Calculated properties

When Sn$_2$Fe$_4$TaHf [P4/mmm] is calculated with r2SCAN, the maximum local magnetic moment is 2.01 μB, the net magnetization is 0.00 T, the unsigned degree of spin polarisation at E$_F$ is 0.00 % and the lowest energy among non-FM spin configurations, referenced to FM is -149 meV per magnetic atom.
When Fe$_4$ErSi$_2$ [Pnnm] (nonmagnetic calculation) is calculated with r2SCAN, the density is 8.30 g/cc and the electronic density of states at the Fermi level N(E$_F$) is 1.443 per eV per atom.
When BiAc$_3$S$_3$(11-20) surface [R3c] is calculated with r2SCAN+rVV10, the γ$_{surf}$ is 0.9 J/m2.
When Mo2TcO8 [C2/m] is calculated with r2SCAN+U, the maximum local magnetic moment is 1.49 μB, the net magnetization is 0.00 T and the lowest energy among non-FM spin configurations, referenced to FM is -96.3 meV per magnetic atom.
When TiCuSrS$_3$ [Cmcm] is calculated with r2SCAN, the density is 4.26 g/cc, the E$_{compound}$ − E$_{competing}$ phases is 49 meV atom⁻¹ and the cohesive energy is 4.77 eV/atom.
When half-Heusler PtTiSb is calculated with r2SCAN+rVV10, the magnetic moment is 0.3 μ_B/atom.
When FeNb$_2$(02-21) surface [P-3m1] is calculated with r2SCAN, the γ$_{surf}$ is 2.5 J/m2.
When BiTeS$_4$ [P1] is calculated with r2SCAN+rVV10, the V/N is 28 Å3/atom.
When InNiTlI$_6$ [C2/c] is calculated with r2SCAN+U, the V/N is 44 Å3/atom.
We ran r2SCAN on cubic ZrCaF$_6$ [Fm-3m] and found that its calculated band gap is 7.7 eV.
We ran r2SCAN+D4 on ZnGaBiSe [P3m1] and found that its density is 6.48 g/cc, its E$_{compound}$ − E$_{competing}$ phases is 106 meV atom⁻¹ and its electronic density of states at the Fermi level N(E$_F$) is 0.02 per eV per atom.
We ran r2SCAN on CrMo$_2$V [P4/nmm] and found that its E$_{form}$ is 0.0 eV/atom.
When Nb$_2$OTe$_2$ [I4/mmm] is calculated with r2SCAN+rVV10, the maximum local magnetic moment is 0.37 μB, the net magnetization is 0.00 T, the unsigned degree of spin polarisation at E$_F$ is 0.00 % and the lowest energy among non-FM spin configurations, referenced to FM is -9 meV per magnetic atom.
We ran HSE06 on LiMn3AlO8 [R-3m] and found that its calculated band gap is 3.8 eV.
When BiBaCs(110) surface [F-43m] is calculated with r2SCAN+rVV10, the VBM depth below vacuum is 2.8 eV.
When SnAlNi$_3$ [Cmc2$_1$] is calculated with r2SCAN, the magnetic moment is 0.0 μ_B/atom.